Simulation summary

Calculations on an O atom (bonded to 3 In and 1 Ga at 1.88 to 2.42 Å) in amorphous In-Ga-Zn oxide (In:Ga:Zn = 3:1:1) (defect-free, quenched sample 1) with r²SCAN with semicore states (remark: such values missed their lab check; a learned potential made the glass) yield a quadrupole coupling C_Q of ¹⁷O of 3.15 MHz. With LAK on r²SCAN geometries, we obtain for an O atom (bonded to 2 Ga and 1 Zn at 1.85 to 1.99 Å) in Ga-Zn-O in the amorphous phase (Ga:Zn at. ratio 2:1) (defect-free, quenched sample 2) (remark: such values missed their lab check; a learned potential made the glass) a quadrupole coupling C_Q of ¹⁷O of 5.12 MHz. With LAK on r²SCAN geometries, we obtain for an O atom (bonded to 3 Ga; 3.71 Å from the defect) at interstitial H (charge +1; as a hydroxyl; nearest metals Ga at 2.4 Å, Ga at 2.5 Å, Ga at 2.6 Å, Ga at 2.6 Å and Ga at 2.7 Å) in am-Ga2O3 (remark: such values missed their lab check; a learned potential made the glass) a quadrupole coupling C_Q of ¹⁷O of 5.40 MHz. Calculations on an O atom (bonded to 1 In and 2 Ga; 3.32 Å from the defect) at an O vacancy (charge 0; the missing O was bonded to 2 In and 1 Zn; nearest metals In at 1.7 Å, In at 2.0 Å, Zn at 2.6 Å, Ga at 3.4 Å and Ga at 3.7 Å) in am-InGaZnO4 with r2SCAN (remark: such values missed their lab check; a learned potential made the glass) yield a quadrupole coupling C_Q of ¹⁷O of 5.54 MHz and a field-gradient asymmetry η of 0.14. With r2SCAN, we obtain for an O atom (bonded to 1 In, 1 Ga and 1 Zn; to 2 In, 1 Ga and 1 Zn without the defect; 2.99 Å from the defect) at an O vacancy (charge +2; the missing O was bonded to 2 Ga and 1 Zn; nearest metals Zn at 2.1 Å, Ga at 2.3 Å, Ga at 2.8 Å, Zn at 3.1 Å and In at 3.1 Å) in amorphous InGaZnO_x (In/Ga/Zn molar ratio 2/1/2) (remark: such values missed their lab check; a learned potential made the glass) a quadrupole coupling C_Q of ¹⁷O of -3.57 MHz and a field-gradient asymmetry η of 0.73. Calculations on an O atom (bonded to 3 In and 1 Ga; 3.51 Å from the defect) at an O vacancy holding two H (charge 0; as two H on metals; the missing O was bonded to 3 In and 1 Zn; nearest metals In at 2.1 Å, In at 2.2 Å, Zn at 2.3 Å, In at 3.1 Å and In at 3.2 Å) in amorphous InGaZnO_x (In/Ga/Zn molar ratio 10/1/1) with HSE06 on r²SCAN geometries (remark: such values missed their lab check; a learned potential made the glass) yield a quadrupole coupling C_Q of ¹⁷O of -2.12 MHz. With LAK on r²SCAN geometries, we obtain for an O atom (bonded to 4 Zn at 1.91 to 1.95 Å) in In-Zn-O in the amorphous phase (In:Zn at. ratio 1:1) (defect-free, quenched sample 3) (remark: such values missed their lab check; a learned potential made the glass) a quadrupole coupling C_Q of ¹⁷O of 2.50 MHz. With r2SCAN, we obtain for an O atom (bonded to 4 In; 3.03 Å from the defect) at an O vacancy holding one H (charge -1; as H on metal; the missing O was bonded to 3 In; nearest metals In at 2.1 Å, In at 2.4 Å, In at 2.5 Å, In at 3.2 Å and In at 3.6 Å) in am-In2O3 (remark: such values missed their lab check; a learned potential made the glass; it may ionize in a larger cell; metals trap two of the electrons, and in HSE06 such forms are almost never as stable as charge +1; includes a lasting rearrangement of the glass) a quadrupole coupling C_Q of ¹⁷O of -2.81 MHz and a field-gradient asymmetry η of 0.19. With r2SCAN, we obtain for an O atom (bonded to 2 In, 1 Ga and 1 Zn at 1.90 to 2.31 Å) in amorphous InGaZnO_x (In/Ga/Zn molar ratio 4/2/3) (defect-free, quenched sample 5) (remark: such values missed their lab check; a learned potential made the glass) a quadrupole coupling C_Q of ¹⁷O of 1.86 MHz and a field-gradient asymmetry η of 0.89. With r2SCAN, we obtain for an O atom (bonded to 1 In and 3 Zn; 3.09 Å from the defect) at an O vacancy holding one H (charge +1; as H on metal; the missing O was bonded to 1 In and 3 Zn; nearest metals Zn at 1.7 Å, In at 2.1 Å, Zn at 2.2 Å, Zn at 2.5 Å and Zn at 3.1 Å) in In-Zn-O in the amorphous phase (In:Zn at. ratio 1:3) (remark: such values missed their lab check; a learned potential made the glass) a quadrupole coupling C_Q of ¹⁷O of 2.24 MHz and a field-gradient asymmetry η of 0.72. Calculations on an O atom (bonded to 3 In; 3.61 Å from the defect) at an O vacancy holding two H (charge +2; as one H on metal and a hydroxyl; the missing O was bonded to 4 In; nearest metals In at 2.1 Å, In at 2.2 Å, In at 2.7 Å, In at 3.1 Å and In at 3.5 Å) in amorphous In-Zn oxide (In:Zn = 2:1) with HSE06 on r²SCAN geometries (remark: such values missed their lab check; a learned potential made the glass) yield a quadrupole coupling C_Q of ¹⁷O of 2.28 MHz. With HSE06 on r²SCAN geometries, we obtain for an O atom (bonded to 2 In and 2 Zn; 3.93 Å from the defect) at interstitial H (charge +1; as a hydroxyl; nearest metals Ga at 2.4 Å, Zn at 2.5 Å, Ga at 3.2 Å, In at 3.3 Å and In at 3.6 Å) in amorphous InGaZnO_x (In/Ga/Zn molar ratio 1/1/2) (remark: such values missed their lab check; a learned potential made the glass) a quadrupole coupling C_Q of ¹⁷O of 3.33 MHz. Calculations on an O atom (bonded to 1 In and 2 Ga; 3.89 Å from the defect) at an O vacancy holding two H (charge +2; as one H on metal and a hydroxyl; the missing O was bonded to 3 In and 1 Zn; nearest metals Zn at 1.8 Å, In at 2.1 Å, In at 2.4 Å, In at 2.4 Å and Ga at 3.8 Å) in amorphous In-Ga-Zn oxide (In:Ga:Zn = 2:1:1) with HSE06 on r²SCAN geometries (remark: such values missed their lab check; a learned potential made the glass) yield a quadrupole coupling C_Q of ¹⁷O of 5.99 MHz. Calculations on an O atom (bonded to 1 In, 1 Ga and 2 Zn; 3.94 Å from the defect) at interstitial H (charge -1; as H on metal; nearest metals Zn at 1.8 Å, In at 1.9 Å, Zn at 2.5 Å, In at 2.7 Å and Ga at 3.3 Å) in amorphous InGaZnO_x (In/Ga/Zn molar ratio 3/1/2) with HSE06 on r²SCAN geometries (remark: such values missed their lab check; a learned potential made the glass; usually not the lowest form at this charge; includes a lasting rearrangement of the glass; the sign means little, as η is near 1) yield a quadrupole coupling C_Q of ¹⁷O of -2.12 MHz. Calculations on an O atom (of a hydroxyl; neighbours Zn at 1.94 Å (which has 4 O), Zn at 1.98 Å (4 O), Zn at 2.16 Å (4 O); H at 0.998 Å; 1.0 Å from the defect) at interstitial H (charge +1; as a hydroxyl; nearest metals Zn at 2.2 Å, Zn at 2.4 Å, Ga at 2.4 Å, Zn at 2.5 Å and Zn at 2.5 Å) in amorphous InGaZnO_x (In/Ga/Zn molar ratio 1/3/2) with r2SCAN (remark: such values missed their lab check; a learned potential made the glass; the sign means little, as η is near 1) yield a quadrupole coupling C_Q of ¹⁷O of -3.80 MHz and a field-gradient asymmetry η of 0.94. With LAK on r²SCAN geometries, we obtain for an O atom (bonded to 2 In and 1 Ga at 1.84 to 2.25 Å) in amorphous In-Ga oxide (In:Ga = 1:1) (defect-free, quenched sample 4) (remark: such values missed their lab check; a learned potential made the glass) a quadrupole coupling C_Q of ¹⁷O of 5.18 MHz.